{"compound": "I7Nb3Te", "space_group": "P3m1", "system": "isolated sheet, 2L", "method": "r²SCAN+D3(BJ)", "nearest-neighbor distance averaged over all atoms [Å]": 2.813, "z_max − z_min of the atomic positions [Å]": 10.93, "avg. interlayer spacing [Å]": 6.992}
{"compound": "HfMn2O8W", "space_group": "Cmmm", "system": "(010) surface plane, film thickness 7.0 Å", "method": "HSEsol", "remark": "not the ground state; doubtful: it includes the strain energy of another functional's geometry", "surface energy [J/m^2]": 0.25}
{"compound": "Cu3S2Tl", "space_group": "C2/m", "system": "(100) surface plane, film thickness 13.3 Å", "method": "PET-MAD-S 1.6 (machine-learned potential)", "surface energy [J/m^2]": 0.60}
{"compound": "AgCoY2", "space_group": "P4/mmm", "system": "Al dopant on a Co site (AlCo), 1 out of 8", "method": "PBEsol", "remark": "doubtful", "M_tot per cell [μ_B]": 4.344}